## Ba$_2$BiSbO$_6$ in C2/m, no. 12, +1% uniaxial strain along [100]
r²SCAN results
longest O–neighbour distance in the first coordination sphere: 2.006 Å
mean ε$_{trans}$: -0.284 %

## NS2O in P-1, at 6 GPa
r2SCAN+D3(BJ) results
longest O–neighbour distance in the first coordination sphere: 1.470 Å
relative volume change: -21.23 %

## YScGe2O7 in C2, -1.6% biaxial strain in the (001) plane
HSE06 results
longest O–neighbour distance in the first coordination sphere: 1.753 Å
out-of-plane strain normal to (001): 1.683 %

## V$_2$O$_5$ in P$\bar{1}$, no. 2, at 12 GPa
r²SCAN results
longest O–neighbour distance in the first coordination sphere: 2.008 Å
relative volume change: -14.77 %

## GeTiO$_4$ in Cc, no. 9
r²SCAN results
longest O–neighbour distance in the first coordination sphere: 1.805 Å

## MgZn3O4 in Cmmm, -2.4% uniaxial strain along [100]
r²SCAN results
longest O–neighbour distance in the first coordination sphere: 2.190 Å
mean ε$_{trans}$: 0.732 %

## GeSe$_2$O$_6$ in P2$_1$/c, no. 14, +0.5% biaxial strain in the (100) plane
r²SCAN results
longest O–neighbour distance in the first coordination sphere: 1.897 Å
out-of-plane strain normal to (100): -0.205 %

## BaSrCu$_3$O$_5$ in Amm2, no. 38, -1% biaxial strain in the (001) plane
r²SCAN results
longest O–neighbour distance in the first coordination sphere: 2.028 Å
out-of-plane strain normal to (001): 0.831 %

## CsKWO$_2$F$_4$ in Cm, no. 8, -1.5% biaxial strain in the (001) plane
r²SCAN results
longest O–neighbour distance in the first coordination sphere: 1.805 Å
out-of-plane strain normal to (001): 0.973 %

## SrHfV2O8 in C2/m, -1.5% uniaxial strain along [001]
r²SCAN results
longest O–neighbour distance in the first coordination sphere: 1.754 Å
mean ε$_{trans}$: 0.458 %

## LaLu$_3$O$_6$ in Pmn2$_1$, no. 31, +2% biaxial strain in the (100) plane
r²SCAN results
longest O–neighbour distance in the first coordination sphere: 3.014 Å
out-of-plane strain normal to (100): -1.116 %

## Sr$_2$GeO$_4$ in Ama2, no. 40, -1% biaxial strain in the (010) plane
r²SCAN results
longest O–neighbour distance in the first coordination sphere: 1.771 Å
out-of-plane strain normal to (010): 1.510 %

## β-SeO2 in Pmc21, +1.6% biaxial strain in the (001) plane
r2SCAN+D3(BJ) results
longest O–neighbour distance in the first coordination sphere: 1.816 Å

## Ga2O3 in Pbcn
r²SCAN results
longest O–neighbour distance in the first coordination sphere: 2.130 Å

## BiSb$_3$O$_8$ in C2, no. 5, +1% biaxial strain in the (001) plane
r²SCAN results
longest O–neighbour distance in the first coordination sphere: 2.209 Å
out-of-plane strain normal to (001): -0.808 %

## paramontroseite VO$_2$ in Pnma, no. 62, +1.2% biaxial strain in the (010) plane
r²SCAN results
longest O–neighbour distance in the first coordination sphere: 2.092 Å
out-of-plane strain normal to (010): -0.216 %